Formula; Symmetry; Method; Enthalpy of formation [eV/atom]
InB5P6; R3; HSE06 hybrid DFT; -0.2